Simulation summary

Compound & Space group & Case & Theory & Surface energy per unit area [J m-2] \\
\hline
vanadium antimonide & #63 & (111) slab & DFT (r2SCAN) & 0.9 \\
Ti3MoAl2 & I4/mmm & (001) surface & DFT (r2SCAN) & 2.0 \\
CsCl-type LaZn & - & (110) slab & DFT (r2SCAN) & 0.8 \\
CeOs$_2$ & #227 & (111) slab & DFT (r2SCAN) & 2.1 \\
Bi$_2$OCl$_2$F$_2$ & #12 & (100) slab & r2SCAN+rVV10 & 0.2 \\
Hf$_2$Ti$_3$Ni$_2$Os$_3$ & #99 & (001) slab, spin-paired calculation & DFT (r2SCAN) & 2.3 \\
LiNdS$_2$ & #166 & (10-17) slab & DFT (r2SCAN) & 0.5 \\
CuBe & #221 & (211) slab & DFT (PBE) & 2.0 \\
indium antimonide-I & - & (331) slab & DFT (r2SCAN) & 0.6 \\
Zr$_3$Pd$_4$Cd & #229 & (211) slab & DFT (r2SCAN) & 1.5 \\
ZrPt & #63 & (111) slab & DFT (r2SCAN) & 1.6 \\
L12 Mg3In & Pm-3m & (100) surface & DFT (r2SCAN) & 0.8 \\
ThRu$_2$B$_2$ & #70 & (110) slab & DFT (r2SCAN) & 2.0 \\
RhZn & #221 & (110) slab & DFT (r2SCAN) & 1.9 \\
Na$_2$CuP & #63 & (110) slab & DFT (r2SCAN) & 0.5 \\
ScZr2Sb & P42/mmc & (001) surface & DFT (r2SCAN) & 1.3 \\
Th$_2$Ru$_3$Ir$_3$B$_4$ & #191 & (0001) slab & DFT (r2SCAN) & 2.2 \\
Ti4MoAl3 & I4/mmm & (112) surface & DFT (r2SCAN) & 2.2 \\
HfZrP & P63mc & (10-10) surface & DFT (r2SCAN) & 1.5 \\
Ca$_2$TiO$_4$ & #62 & (010) slab & DFT (r2SCAN) & 0.9 \\
Mn$_2$Fe$_2$N & #123 & (100) slab & DFT (r2SCAN) & 1.6 \\
Ta$_4$CoAs & #97 & (112) slab, spin-paired calculation & DFT (r2SCAN) & 2.6 \\
URu3B2 & P6/mmm & (10-10) surface & DFT (r2SCAN) & 2.4 \\
D022 vanadium trialuminide & - & (101) slab & DFT (r2SCAN) & 2.0 \\
NbTc2Sb & Fm-3m & (331) surface & r2SCAN+rVV10 & 2.6 \\
B2 YIr & - & (111) slab & DFT (r2SCAN) & 1.7 \\
MgRuSi & #62 & (102) slab & DFT (r2SCAN) & 1.6 \\
YPd$_2$Ga$_2$ & #139 & (001) slab & DFT (r2SCAN) & 1.2 \\
BaAl$_2$Ge$_2$ & #139 & (001) slab & DFT (PBE) & 0.4 \\
Ta$_4$Ga$_3$C$_3$ & #164 & (0001) slab & DFT (r2SCAN) & 0.5 \\
VMo$_3$ & #225 & (111) slab & DFT (r2SCAN) & 3.4 \\
ZrNbP & P63mc & (10-11) surface & DFT (r2SCAN) & 2.0 \\